CaFeO4 in P2/c / r²SCAN / formation energy per atom: -1.72 eV per atom
Mg4Te3Se in P-43m / r2SCAN+rVV10 / average volume per atom: 31.4 Å3/atom
Ga3RhSc in Pm-3m, (210) facet / r²SCAN / specific surface energy: 1.43 J/m^2
W2SnO8 in P2/c / DD-RSH-CAM with spin-orbit coupling / computed Eg^dir − Eg (DD-RSH-CAM): 0.08 eV
Ga4V2O9 in P-3c1 / Boltzmann equation in r2SCAN+U / proportion of κ_lat due to intermode phonon tunnelling at 300 K (Boltzmann transport, r²SCAN+U): 16.85 % / average frequency-normalised phonon broadening at 300 K from r2SCAN+U Boltzmann transport calculations: 2.94 %
Na2ZrS3 in C2/m / r2SCAN+rVV10 / formation energy per atom: -1.72 eV per atom
NiMn3Nb2 in P63/mmc / r2SCAN+DMFT at 600 K with a fixed double counting, paramagnetic, with an assumed rate for phonons (remark: with mostly assumed scattering) / ρ_DMFT(600 K): 78 μΩ cm / paramagnetic-state thermoelectric power at 600 K from dynamical mean-field theory: 4 μV K⁻¹
Mg2BaO3 in Immm / AMSET without the carriers' screening of phonons (r2SCAN's bands fitted to HSE06's, with spin-orbit coupling) / ratio of POP to total scattering rate for electrons in the pristine crystal at T = 900 K: 100 % / ratio of the maximum n-type power factor along the best axis to the worst-axis power factor at the same carrier concentration (AMSET, 900 K): 142.5 / AMSET-calculated best-axis power factor (PF) at 900 K, maximized over electron concentration: 5.6 μW/(cm K²) / σ (AMSET, ne = 10¹⁹ cm⁻³, T = 900 K): 6 S/cm / AMSET carrier mobility at an n-type doping level of 10¹⁹ cm⁻³ and T = 900 K: 4 cm2/V·s
Zn7Ag in Fm-3m / r²SCAN / lowest principal value of ρe-ph at 300 K from r2SCAN with any correction for spin-orbit interaction: 7.04 μΩ cm
D022 niobium trialuminide in I4/mmm, (101) facet / r2SCAN+rVV10 / specific surface energy: 2.29 J/m^2
CuZr4O2 in Cmcm / r2SCAN with the coupling to phonons / Sommerfeld constant γ from r2SCAN: 10.49 mJ/(mol K²)
TbKO2 in R-3m / r2SCANh (remark: 4f levels left out) / computed band gap Eg: 5.26 eV
B3 beryllium telluride / DD-r2SCANH with spin-orbit coupling / computed band gap Eg: 2.72 eV [observed: band gap 2.8 eV (zinc blende, 300 K, indirect, optical reflection)]
Cu2PbO2 in C2/c / r2SCAN+rVV10 / formation energy per atom: -0.81 eV per atom
NiPt3Si4 in P21/m / r²SCAN / bulk resistivity at room temperature: 23.0 μΩ cm
Ti4Cu3O12 in Immm / r2SCAN+U / average volume per atom: 10.4 Å3/atom
CaFe2O4-type strontium yttrium oxide / r2SCAN with independent particles and HSE06's gap, where absorption reaches 1 per μm (remark: 0.66 eV above the gap) / absorption onset (α = 1 μm⁻¹): 5.96 eV
Rh2FeAl in Fm-3m, (331) surface / r²SCAN / work function: 4.43 eV
zircon-type scandium vanadate in I41/amd / TASK / computed Eg^dir − Eg (TASK): 0.00 eV
AuZr3S in Cmcm / Boltzmann equation in r2SCAN (remark: without scattering by electrons; metallic, and in good metals electrons carry most of the heat; the lattice part leaves out scattering by electrons, so may be too high) / ratio of κL in the most conductive direction to that in the least conductive at 300 K (Boltzmann transport, r²SCAN): 1.85 / lowest principal lattice thermal conductivity at 300 K from the phonon Boltzmann equation with r2SCAN force constants: 1.92 W/(m K) / directionally averaged lattice contribution to the thermal conductivity at 300 K (DFT, r2SCAN): 2.8 W/(m K)
Zr4MgN5 in I4/m, (001) facet / r²SCAN / specific surface energy: 1.57 J/m^2
CdNi2Nd2 in P4/mbm / r²SCAN / square root of the Fermi-surface average of v_F²: 3.93 10⁵ m/s
Lu3ScO6 in R-3, temperature: 300, grain: 20 / Boltzmann equation in PET-MAD, on a structure that the potential relaxed and DFT didn't / κl,avg (grain size 20 nm, 300 K, MLIP-BTE): 2.85 W/(m K)
TmPtSb in F-43m / optB86b-vdW (remark: 4f moments left out) / magnetic moment per atom: 0.00 μB per atom